[DFT-PBE] MoBeB₂ (molybdenum beryllium boride) [C2/m]: net magnetic moment μ = 0.0 Bohr magnetons per atom